{"formula": "Lu–Cl bond in gas-phase LuCl", "xc": "ωB97M-V//ωB97X-D3(BJ)", "remark": "not checked against measurements; includes a large, rough spin-orbit shift; an atom's spin-orbit lowering may be too small", "ΔE_diss(0 K) [eV]": 5.64}
{"formula": "gas-phase dissociation TeMe(SiH3) → TeMe + SiH3", "xc": "CCSD(T)//ωB97X-D3(BJ)", "remark": "not checked against measurements", "ΔE_diss(0 K) [eV]": 2.56}
{"formula": "bond scission in a free SnF₃(NH₂) molecule to form SnF₃ and NH₂", "xc": "CCSD(T)//ωB97X-D3(BJ)", "remark": "not checked against measurements", "ΔE_diss(0 K) [eV]": 3.22}
{"formula": "the gas-phase dissociation MoOBr2 → MoOBr + Br", "xc": "PBE0-D3(BJ)//ωB97X-D3(BJ)", "remark": "not checked against measurements", "ΔE_diss(0 K) [eV]": 3.80}
{"formula": "gas-phase dissociation GeH3Me → GeH2Me + H", "xc": "PBE0-D3(BJ)//ωB97X-D3(BJ)", "remark": "not checked against measurements", "ΔE_diss(0 K) [eV]": 3.47}
{"formula": "gas-phase dissociation n-C3F7 → C2F4 + CF3", "case": "parent molecule: heptafluoropropyl radical", "xc": "B2GP-PLYP-D3(BJ)//ωB97X-D3(BJ)", "remark": "not checked against measurements", "ΔE_diss(0 K) [eV]": 1.73}
{"formula": "gas-phase dissociation BMe2(StBu) → BMe(StBu) + CH3", "xc": "PBE0-D3(BJ)//ωB97X-D3(BJ)", "remark": "not checked against measurements", "ΔE_diss(0 K) [eV]": 4.04}
{"formula": "gas-phase dissociation BH2Ph → BH2 + Ph", "xc": "CCSD(T)//ωB97X-D3(BJ)", "remark": "not checked against measurements", "ΔE_diss(0 K) [eV]": 5.13}